Simulation summary

Formula & Symmetry & System & experiment & Method & Remark & Incompressibility [GPa] \\
\hline
ordered Mg2Si0.5Ge0.5 & P4/mmm & - & - & DFT-r2SCAN & - & 58 \\
YScLa2O6 & P2_1/c & - & - & DFT-PBEsol & - & 156 \\
B2NP & P3m1 & - & - & GFN1-xTB (tight binding) & - & 218 \\
CuTe & F-43m & - & - & DFT-PBE & - & 55 \\
ordered Sc0.5Al0.5N & P3m1 & same cell size and shape as InAlN2 & - & DFT-PBEsol & - & 138 \\
PbLa3C & Pm-3m & - & - & SCAN & - & 64 \\
WTiN2 & Pmm2 & - & - & DFT-PBEsol & - & 352 \\
Zn2Cd2S3Se & P3m1 & - & - & PET-OMAD-S (machine-learned potential) & - & 63 \\
B4N3P & P-6m2 & - & - & GFN1-xTB (tight binding) & doubtful: it relaxed to a cell whose proportions differ from the given one's by over 8% & 117 \\
δ-TiN & - & under 10 GPa pressure & TiN (rock salt (B1), Fm-3m) at ambient pressure: bulk modulus 288 GPa & DFT-PBE & - & 320 \\
half-Heusler RuVSb & - & - & - & LDA+SOC & - & 189 \\
Cu2ScGaO4 & P-3m1 & - & - & AM05+U & - & 147 \\